Calculated properties

Calculations on CoTaSe4 (Pmn21) with r2SCAN+rVV10 yield a DOS at the Fermi level of 0.12 per eV per atom.

With r2SCAN+rVV10, we obtain for Bi3Al2Ba2 (C2/m, monoclinic) a stiffness matrix element C44 of 16.3 GPa, a stiffness matrix element C55 of 19.3 GPa, a stiffness matrix element C66 of 12.2 GPa, a stiffness matrix element C15 of 4.6 GPa, a stiffness matrix element C25 of -4.5 GPa and a stiffness matrix element C35 of -1.2 GPa.

With r2SCAN+rVV10, we obtain for Sn2Sr6NF (Fm-3m, cubic) a ΔEf of -1.38 eV per atom.

Calculations on IrCeH3 (Cmcm, orthorhombic) with r²SCAN yield a DOS at the Fermi level of 0.21 per eV per atom.

With r²SCAN, we obtain for Zn6HfSc2 (P6/mmm, hexagonal) a Vzz(Sc) of -2.54 ×10²¹ V/m², an EFG asymmetry parameter η at the Sc site of 0.00, a modulus of the scandium nuclear quadrupole coupling e²Qq/h of 13.5 MHz, a frequency of the uppermost Sc NQR line of 2.90 MHz, a Vzz(Hf) of -24.4 ×10²¹ V/m² and an EFG asymmetry parameter η at the Hf site of 0.00.

With r2SCAN+rVV10, we obtain for PtSrCl6 (R-3m, rhombohedral) a hole effective mass in the ab plane of 2.6 m_0 and a m*h,∥c of 9.4 m_0.

Calculations on vanadium disulfate (C2/m, monoclinic) with r2SCAN+U+rVV10 yield a V magnetic moment of 0.85 μB.

Calculations on C16H15CdClN2O2S (P-1, triclinic) with r2SCAN+rVV10 yield an electron occupation of the 2p subshell per nitrogen atom of 3.5, a DOS-weighted average of E − E_VBM over occupied N 2p states of -5.12 eV, an electron occupation of the 1s subshell per hydrogen atom of 0.6, a DOS-weighted average of E − E_VBM over occupied H 1s states of -5.98 eV, an electron occupation of the 4d subshell per cadmium atom of 10 and a DOS-weighted average of E − E_VBM over occupied Cd 4d states of -7.56 eV.

Calculations on Ag5Se (Cmmm) with r²SCAN yield a stiffness matrix element C11 of 115 GPa, a stiffness matrix element C12 of 72.2 GPa, a stiffness matrix element C13 of 86.1 GPa, a stiffness matrix element C22 of 108 GPa, a stiffness matrix element C23 of 75.9 GPa and a stiffness matrix element C33 of 113 GPa.

Calculations on Fe3Sr8N8 (C2/m, monoclinic) with r²SCAN yield an electron occupation of the 3d subshell per iron atom of 6.3, a normalized first moment of the occupied Fe 3d projected density of states about EF of -3.59 eV, an electron occupation of the 2p subshell per nitrogen atom of 4.5 and a normalized first moment of the occupied N 2p projected density of states about EF of -3.35 eV.

With r2SCAN+rVV10, we obtain for Rb6O2BrCl (Cmmm, orthorhombic) an electron mass parallel to the b-axis of 0.38 m_0, an electron effective mass along a of 0.38 m_0 and an effective mass of electrons along the crystallographic c axis of 0.40 m_0.

With r²SCAN, we obtain for TiRhSn (P63/mmc) a DOS at the Fermi level of 0.49 per eV per atom.